Computed values

Task: estimate the r²SCAN result for C trapped at a vacancy of O in IrO2 (space group P42/mnm) (C next to 3 Ir and 1 O) (remark: not checked against measurements).
Answer: binding energy of interstitial C to the vacancy (positive if they attract, without zero-point energy) 4.58 eV and binding energy of interstitial C to the vacancy (positive if they attract, with zero-point energy) 4.60 eV